First-principles data

Q: What does B2GP-PLYP-D3(BJ)//ωB97X-D3(BJ) give for the Cl⁻ + MoCl4(NCO)⁺ ion-pair channel of gas-phase MoCl5(NCO) under electron impact (remark: not checked against measurements)?
A: The thermochemical threshold energy at 0 K is 6.75 eV.

Task: estimate the vdW-DF2 result for HNCO on clean Cu(111) (undissociated, 1.14 molecules/nm²) (remark: the same calculation in r2SCAN+rVV10 missed its lab check).
Answer: adsorption energy (negative if bound) 0.22 eV

Q: What does B2GP-PLYP-D3(BJ)//ωB97X-D3(BJ) give for the gas-phase ion-pair formation e⁻ + SiMe2(nBu) → SiMe(nBu)⁺ + CH3⁻ + e⁻ (remark: not checked against measurements)?
A: The thermochemical threshold energy at 0 K is 9.80 eV.

Task: estimate the PW6B95-D3(BJ)//ωB97X-D3(BJ) result for the product complex (PC) for the abstraction NbF5(g) + H(g) → NbF4(g) + HF(g) (spin doublet) (remark: not checked against measurements).
Answer: enthalpy at 298 K relative to the separated reactants -85.3 kJ/mol